Crystal; Space group; Theory; Log moment slope with log volume; Hydrostatic bulk modulus [GPa]
Nb₂BiO₆; C2/m, monoclinic; r2SCAN meta-GGA; 0.23; 124